First-principles data

compound; system; theory; remark; result
*CH3O → *CH3 + *O on the Hf/N-terminated HfN(100) facet; -; rev-vdW-DF2; this method missed its lab check; energy barrier for the surface reaction from the adsorbed initial state 1.99 eV
CH2C(CH2)NCH* → CH2C(CH2)N* + CH* on the Ni/Si-terminated NiSi(010) surface (b < a < c); -; r2SCAN+rVV10//rev-vdW-DF2; "the same calculation in rev-vdW-DF2 missed its lab check; the saddle has no imaginary mode on a rigid slab"; energy barrier for the surface reaction from the adsorbed initial state 1.14 eV
the reaction CoCp2* → Co(Cp)* + (Cp)* on Co/Si-terminated CoSi(100) precovered with 1.9 (Cp) per nm²; 1.56 nm² cell; RPBE//rev-vdW-DF2; "a lower path may have been missed; DFT didn't follow the whole path"; "energy barrier for the surface reaction from the adsorbed initial state 2.49 eV; E_TS relative to the gas-phase reactant 2.49 eV"
the reaction cyclo[CH2CH2CHCHCH]* → CpH* + H* on Rh(100); -; RPBE//rev-vdW-DF2; -; energy barrier for the surface reaction from the adsorbed initial state 0.35 eV
bond-breaking step Al(CH3)2* → Al(CH3)* + CH3* on η2-CuAl(001) (b < c < a) terminated in Al/Cu; -; r2SCAN+rVV10//rev-vdW-DF2; the same calculation in rev-vdW-DF2 missed its lab check; energy barrier for the surface reaction from the adsorbed initial state 0.47 eV
the reaction CH3OH* → CH3* + OH* on Si-terminated ZrSi2(021) (axes c < a < b); -; r2SCAN+rVV10//rev-vdW-DF2; "the same calculation in rev-vdW-DF2 missed its lab check; a lower path, on which other bonds change too, may exist"; "energy barrier for the surface reaction from the adsorbed initial state 1.37 eV; E_TS relative to the gas-phase reactant 0.57 eV"
adsorbed CH3OH splitting into adsorbed CH3 and OH on Ir(211) predosed with 1.6 (Cp) per nm²; lateral cell area: 1.82 nm²; rev-vdW-DF2; this method missed its lab check on clean surfaces' barriers; "energy barrier for the surface reaction from the adsorbed initial state 1.48 eV; E_a,rev (from separately adsorbed products) 2.56 eV; E_TS relative to the gas-phase reactant 0.68 eV"
Si2H6* → SiH3SiH2* + H* on a RuSi(110) slab (CsCl type, Ru/Si-terminated) with a preadsorbed Cl coverage of 7.2 nm⁻²; lateral cell area: 0.97 nm²; optB88-vdW//rev-vdW-DF2; "the same calculation in rev-vdW-DF2 missed its lab check on clean surfaces' barriers; the surface itself rearranges; the layer rearranges into a higher form than its reference, and a lower one may exist"; "energy barrier for the surface reaction from the adsorbed initial state 0.82 eV; change in transition-state energy from the clean surface, with both energies relative to the gas 1.14 eV"
cyclo[C(CH2CH3)(SiCl)CHCHCHCH]* + * → cyclo[C(CH2CH3)(Si)CHCHCHCH]* + Cl* on CoSi2(110) (Co/Si-terminated); -; rev-vdW-DF2; this method missed its lab check; energy barrier for the surface reaction from the adsorbed initial state 0.48 eV
splitting of AlH(CH3)2* into AlH(CH3)* and CH3* on the aluminum-terminated (100) face of RuAl already carrying 22.3 adsorbed ruthenium atoms per square nanometer; lateral cell area: 1.07 nm²; RPBE//rev-vdW-DF2; "a bond is so stretched that an adsorbate may be little more than its pieces; the program warned about an electronic state; an adsorbed state may be short-lived; it may split as it lands; the layer has a lower arrangement that the search missed; the layer is metastable; further bonds break past the saddle"; energy barrier for the surface reaction from the adsorbed initial state 0.11 eV
surface reaction cyclo[CH(SiCl2)CHCHCHCH]* -> cyclo[CH(SiCl)CHCHCHCH]* + Cl* on the (131) face of C54 TiSi2, Si/Ti-terminated, in the a < b < c setting; -; rev-vdW-DF2; "this method missed its lab check; the saddle has no imaginary mode on a rigid slab; the barrier may be too low, as DFT didn't follow the whole path"; energy barrier for the surface reaction from the adsorbed initial state 0.13 eV
reaction Ti(cyclo[CCHCHCHCH])(Cp)* → Ti(Cp)* + cyclo[CCHCHCHCH]* on Si/Ti-terminated Ti5Si3(0001); -; rev-vdW-DF2; "this method missed its lab check; the program warned about an electronic state; an adsorbate's ring lies on the surface, and has nearly left its metal; the path may rise further; only an estimate, as no saddle converged"; energy barrier for the surface reaction from the adsorbed initial state 0.70 eV
reaction Sc(Me-amd)Cp2* → Sc(cyclo[CCHCHCHCH])(Me-amd)(Cp)* + H* on Sc/Si-terminated ScSi(010) (axes c < a < b); Me-amd: N,N'-dimethylacetamidinate; optB88-vdW//rev-vdW-DF2; "the same calculation in rev-vdW-DF2 missed its lab check; an adsorbate's ring lies on the surface, and has nearly left its metal"; energy barrier for the surface reaction from the adsorbed initial state 0.95 eV
*HCOOH → *HCOO + *H on PF3*-precovered Mo(110), 3.6 PF3* nm⁻²; lateral cell area: 1.12 nm²; RPBE//rev-vdW-DF2; -; "energy barrier for the surface reaction from the adsorbed initial state 0.60 eV; E_a,rev (from separately adsorbed products) 1.74 eV; change in transition-state energy from the clean surface, with both energies relative to the gas 0.00 eV"
splitting of Al(CH3)F* into AlF* and CH3* on the Ni2Al3(10-11) surface with aluminum as the outermost layer; -; RPBE//rev-vdW-DF2; the barrier may be too low, as DFT didn't follow the whole path; energy barrier for the surface reaction from the adsorbed initial state 0.50 eV
the reaction Al(N(CH3)2)2(iPr-amd)* → Al(N(CH3)2)2* + iPr-amd* on Al-terminated NiAl(100); iPr-amd: N,N'-diisopropylacetamidinate; r2SCAN+rVV10//rev-vdW-DF2; the same calculation in rev-vdW-DF2 missed its lab check; "energy barrier for the surface reaction from the adsorbed initial state 0.84 eV; E_TS relative to the gas-phase reactant -2.44 eV"
*HCOOH → *HCOO + *H on PF3*-precovered Ru(0001), 2.9 PF3* nm⁻²; lateral cell area: 1.02 nm²; optB88-vdW//rev-vdW-DF2; the same calculation in rev-vdW-DF2 missed its lab check on clean surfaces' barriers; "energy barrier for the surface reaction from the adsorbed initial state 0.37 eV; E_a,rev (from separately adsorbed products) 1.35 eV; change in transition-state energy from the clean surface, with both energies relative to the gas -0.11 eV"
reaction MoH2Cp2* → MoH2(cyclo[CCHCHCHCH])(Cp)* + H* on Si-terminated tetragonal MoSi2(112) precovered with 3.6 N(CH3)2 per nm²; lateral cell area: 1.65 nm²; optB88-vdW//rev-vdW-DF2; the same calculation in rev-vdW-DF2 missed its lab check on clean surfaces' barriers; "energy barrier for the surface reaction from the adsorbed initial state 1.56 eV; E_TS relative to the gas-phase reactant 0.87 eV"
Co(CO)4* → Co(CO)3* + CO* on CH3CH(CH2)CH3-precovered (2.2 nm⁻²) Al/Co-terminated CoAl(110); lateral cell area: 0.91 nm²; optB88-vdW//rev-vdW-DF2; "the same calculation in rev-vdW-DF2 missed its lab check on clean surfaces' barriers; it may split as it lands"; energy barrier for the surface reaction from the adsorbed initial state 0.04 eV
the reaction Al(CH3)Cl2* → Al(CH3)Cl* + Cl* on Al/Cu-terminated θ-CuAl2(101); -; optB88-vdW//rev-vdW-DF2; "the same calculation in rev-vdW-DF2 missed its lab check; the top lies below the separated reactants or products"; "energy barrier for the surface reaction from the adsorbed initial state 0.06 eV; E_TS relative to the gas-phase reactant -1.38 eV"
Si2H6* → SiH3SiH2* + H* step on Si-terminated t-WSi2(112) at a N(CH3)2 precoverage of 4.0 nm⁻²; lateral cell area: 1.24 nm²; r2SCAN+rVV10//rev-vdW-DF2; the same calculation in rev-vdW-DF2 missed its lab check on clean surfaces' barriers; "energy barrier for the surface reaction from the adsorbed initial state 0.62 eV; E_a,rev (from separately adsorbed products) 1.42 eV; E_TS relative to the gas-phase reactant 0.27 eV; change in transition-state energy from the clean surface, with both energies relative to the gas 0.35 eV"
reaction Al(C2H5)2Cl* → Al(C2H5)2* + Cl* on Al-terminated D023-ZrAl3(110); -; rev-vdW-DF2; "this method missed its lab check; a reactant or product has no intact minimum"; "energy barrier for the surface reaction from the adsorbed initial state 0.13 eV; E_TS relative to the gas-phase reactant -1.51 eV"
elementary step CHCHCCHCH2CHC* + * → CCHCH2CHCCHC* + H* on Pt(111); -; optB88-vdW//rev-vdW-DF2; the same calculation in rev-vdW-DF2 missed its lab check; energy barrier for the surface reaction from the adsorbed initial state 0.96 eV